When LaPd2Ge2 in I4/mmm, #139 (structure optimized with r2SCAN) is calculated with LAK + Boltzmann transport with a constant mean free path (remark: the same calculation in r2SCAN missed its lab check), the ordinary Hall coefficient R_0 at 295 K in a weak field parallel to a (negative for electron-like carriers) is 1.88 ×10⁻¹⁰ m³/C, the low-field ordinary Hall coefficient R_H at 295 K for B ∥ c is -1.31 ×10⁻¹⁰ m³/C and the direction-averaged ordinary low-field Hall coefficient R_H at 295 K (negative for electrons) is 0.816 ×10⁻¹⁰ m³/C. When AlB2-type TiB2 is calculated with RPBE + Boltzmann transport with electron-phonon scattering (remark: the same calculation in r2SCAN missed its lab check on Hall coefficients for a constant mean free path), the ordinary Hall coefficient R_0 at 295 K in a weak field parallel to a (negative for electron-like carriers) is -31.8 ×10⁻¹⁰ m³/C, the low-field ordinary Hall coefficient R_H at 295 K for B ∥ c is -20.9 ×10⁻¹⁰ m³/C, the direction-averaged ordinary low-field Hall coefficient R_H at 295 K (negative for electrons) is -28.2 ×10⁻¹⁰ m³/C and the phonon-limited Hall mobility at 295 K from direction-averaged transport coefficients is 410 cm2/V·s. When PdTeI in P42/mmc (r2SCAN structure) is calculated with HSE06 + Boltzmann transport with a constant mean free path (remark: the same calculation in r2SCAN missed its lab check; without dispersion, so weakly bound layers or chains may lie too far apart; so anisotropic that a polycrystal's value can lie far from the mean; numerically unsure, as it hardly conducts in one direction), the ordinary Hall coefficient R_0 at 295 K in a weak field parallel to a (negative for electron-like carriers) is -4.77 ×10⁻¹⁰ m³/C, the low-field ordinary Hall coefficient R_H at 295 K for B ∥ c is -415 ×10⁻¹⁰ m³/C and the direction-averaged ordinary low-field Hall coefficient R_H at 295 K (negative for electrons) is -142 ×10⁻¹⁰ m³/C. We ran r2SCAN+SOC + Boltzmann transport with a constant relaxation time on Ca5Pt3 in I4/mcm, #140 (structure optimized with r2SCAN) (remark: the same calculation in r2SCAN missed its lab check on Hall coefficients for a constant mean free path) and found that its ordinary Hall coefficient R_0 at 295 K in a weak field parallel to a (negative for electron-like carriers) is 5.31 ×10⁻¹⁰ m³/C, its low-field ordinary Hall coefficient R_H at 295 K for B ∥ c is 10.7 ×10⁻¹⁰ m³/C and its direction-averaged ordinary low-field Hall coefficient R_H at 295 K (negative for electrons) is 7.12 ×10⁻¹⁰ m³/C. We ran HSE06 + Boltzmann transport with a constant mean free path on WGe2 in Pnma (r2SCAN structure, axes b < a < c) (remark: the same calculation in r2SCAN missed its lab check; a component's sign depends on the scattering that is assumed) and found that its ordinary Hall coefficient R_0 at 295 K in a weak field parallel to a (negative for electron-like carriers) is 36.5 ×10⁻¹⁰ m³/C, its ordinary R_H (B ∥ b, B → 0, 295 K) is -48.2 ×10⁻¹⁰ m³/C, its low-field ordinary Hall coefficient R_H at 295 K for B ∥ c is -19.6 ×10⁻¹⁰ m³/C and its direction-averaged ordinary low-field Hall coefficient R_H at 295 K (negative for electrons) is -10.4 ×10⁻¹⁰ m³/C. We ran RPBE + Boltzmann transport with electron-phonon scattering on L12 Al3Li (remark: the same calculation in r2SCAN missed its lab check on Hall coefficients for a constant mean free path) and found that its initial slope dρ_H/dB of the ordinary Hall resistivity at 295 K (negative if electron-like) is 0.154 ×10⁻¹⁰ m³/C and its Hall mobility limited by electron-phonon scattering at T = 295 K is 3.0 cm2/V·s. When Li3Au in Fm-3m (r2SCAN structure) is calculated with LAK + Boltzmann transport with a constant mean free path (remark: the same calculation in r2SCAN missed its lab check; the lattice has imaginary phonons at 295 K in one or more functionals; the mean Hall coefficient's sign depends on the scattering that is assumed), the initial slope dρ_H/dB of the ordinary Hall resistivity at 295 K (negative if electron-like) is -0.121 ×10⁻¹⁰ m³/C. When LaRu4B4 in P42/n (r2SCAN structure) is calculated with r2SCAN + Boltzmann transport with a constant relaxation time (remark: this method missed its lab check on Hall coefficients for a constant mean free path), the ordinary Hall coefficient R_0 at 295 K in a weak field parallel to a (negative for electron-like carriers) is 9.80 ×10⁻¹⁰ m³/C, the low-field ordinary Hall coefficient R_H at 295 K for B ∥ c is 2.34 ×10⁻¹⁰ m³/C and the direction-averaged ordinary low-field Hall coefficient R_H at 295 K (negative for electrons) is 7.31 ×10⁻¹⁰ m³/C. When IrIn2 in Fddd, #70 (relaxed using the r2SCAN functional, a the shortest axis and c the longest) is calculated with r2SCAN + Boltzmann transport with a constant relaxation time (remark: this method missed its lab check on Hall coefficients for a constant mean free path), the ordinary Hall coefficient R_0 at 295 K in a weak field parallel to a (negative for electron-like carriers) is -1.46 ×10⁻¹⁰ m³/C, the ordinary R_H (B ∥ b, B → 0, 295 K) is 3.01 ×10⁻¹⁰ m³/C, the low-field ordinary Hall coefficient R_H at 295 K for B ∥ c is 1.33 ×10⁻¹⁰ m³/C and the direction-averaged ordinary low-field Hall coefficient R_H at 295 K (negative for electrons) is 0.961 ×10⁻¹⁰ m³/C. When Hf2Pd2In in P4/mbm, #127 (structure optimized with r2SCAN) is calculated with PBEsol + Boltzmann transport with a constant relaxation time (remark: the same calculation in r2SCAN missed its lab check on Hall coefficients for a constant mean free path; so anisotropic that a polycrystal's value can lie far from the mean), the ordinary Hall coefficient R_0 at 295 K in a weak field parallel to a (negative for electron-like carriers) is 2.00 ×10⁻¹⁰ m³/C, the low-field ordinary Hall coefficient R_H at 295 K for B ∥ c is 7.10 ×10⁻¹⁰ m³/C and the direction-averaged ordinary low-field Hall coefficient R_H at 295 K (negative for electrons) is 3.71 ×10⁻¹⁰ m³/C. We ran HSE06 + Boltzmann transport with a constant mean free path on Hf3AlN in Cmcm, #63 (r²SCAN meta-GGA geometry, axes labelled b, c, a from longest to shortest) (remark: the same calculation in r2SCAN missed its lab check; so anisotropic that a polycrystal's value can lie far from the mean) and found that its ordinary Hall coefficient R_0 at 295 K in a weak field parallel to a (negative for electron-like carriers) is 17.5 ×10⁻¹⁰ m³/C, its ordinary R_H (B ∥ b, B → 0, 295 K) is 0.947 ×10⁻¹⁰ m³/C, its low-field ordinary Hall coefficient R_H at 295 K for B ∥ c is -2.17 ×10⁻¹⁰ m³/C and its direction-averaged ordinary low-field Hall coefficient R_H at 295 K (negative for electrons) is 5.44 ×10⁻¹⁰ m³/C. We ran HSE06 + Boltzmann transport with a constant relaxation time on K2Ni12As7 in P-6, #174 (structure optimized with r2SCAN) (remark: the same calculation in r2SCAN missed its lab check on Hall coefficients for a constant mean free path; the mean Hall coefficient's sign depends on the scattering that is assumed; so anisotropic that a polycrystal's value can lie far from the mean) and found that its ordinary Hall coefficient R_0 at 295 K in a weak field parallel to a (negative for electron-like carriers) is -2.68 ×10⁻¹⁰ m³/C, its low-field ordinary Hall coefficient R_H at 295 K for B ∥ c is 7.98 ×10⁻¹⁰ m³/C and its direction-averaged ordinary low-field Hall coefficient R_H at 295 K (negative for electrons) is 0.873 ×10⁻¹⁰ m³/C.